First-principles data

crystal; space group; case; theory; remark; result; expt.
monoclinic Mg1 Pb3 S4; C2/m, #12; (001) biaxial strain, ε = -1%; DFT-LDA; -; hole eff. mass (directional harmonic avg.) 0.220 m₀; -
C2H6Cd; P21/c; -; r²SCAN+D3(BJ); -; effective mass of electrons 0.81 m₀; -
Y2TaMoCSi2; Cm; -; HSE; -; electronic density of states near the Fermi level (within about 0.2 eV) 0.286 states/eV per atom; -
FePt12In3; P4/mmm; -; GGA-PBEsol; -; "elastic stiffness coefficient c13 196.7 GPa; elastic stiffness coefficient c33 308.8 GPa; elastic stiffness coefficient c44 94.95 GPa; largest on-site spin moment 3.342 μB; isotropic Poisson ratio (VRH) 0.353; speed of sound (longitudinal, polycrystalline) 4.293 km s⁻¹"; -
orthorhombic Co2 Fe1 Hf2; Immm, #71; -; SevenNet-l3i5 (machine-learned potential); -; atomic volume 15.2 A^3/atom; -
NiPt3Si8; Pm-3m; +2.4% biaxial strain in the (110) plane; LAK; -; "reflectance R at λ = 589 nm 36.49 %; refractive index n (λ = 193 nm) 2.086; optical constant k at λ = 193 nm 2.146"; -
Zr5N4; R-3m; at 10 GPa; r²SCAN; -; "cell parameter a 3.196 Å; c lattice constant 39.33 Å; D_calc 7.335 g/cc; mean NN distance 2.251 Å; minimum first-shell coordination distance d_min of N 2.227 Å; longest N bond length in the first coordination shell 2.284 Å"; -
orthorhombic C3 O2; Cmce, #64; -; rev-vdW-DF2; -; formation enthalpy -0.31 eV/atom; -
cubic In1 Mn1 Pt1 Ti1; F-43m, #216; -; PET-OMat-S (machine-learned potential); -; atomic volume 15.5 A^3/atom; -
rhombohedral C2 Ge1 Si4; R3m, #160; -; PET-OMAD-S (machine-learned potential); without LO-TO splitting; highest Γ-point phonon frequency 761 1/cm; -
triclinic C16H10ZnN4O2; P-1, #2; -; N12; -; calculated smallest direct gap 2.570 eV; -
NiAs-type AlAs; P6_3/mmc, #194; (0001) biaxial strain, ε = -2%; GGA-PBEsol; -; calculated bandgap energy 0.00 eV; unstrained AlAs (F-43m): band gap = 2.17 eV (298 K)
rhombohedral Mg1 S7 Zn6; R3m, #160; -; WC; doubtful: it includes the strain energy of another functional's geometry; formation enthalpy -0.90 eV/atom; -
Ta8Ru; I4/mmm; +3% biaxial strain in the (100) plane; GGA-PBEsol; -; "electronic density of states near the Fermi level (within about 0.2 eV) 0.982 states/eV per atom; E_strain 27.63 meV atom⁻¹; average in-plane normal stress (+ tensile, − compressive) 8.548 GPa"; -
Co2Cu5Al; R-3m; +0.75% uniaxial strain along [0001]; r²SCAN; -; magnetization M 0.45 Bohr magnetons per atom; -
2H-NbS2; P6_3/mmc, #194; -1% axial strain in the [11-20] direction; rev-vdW-DF2; -; "electronic density of states near the Fermi level (within about 0.2 eV) 0.889 states/eV per atom; E_strain 1.028 meV atom⁻¹; uniaxial stress (+ tensile, − compressive) -1.660 GPa"; -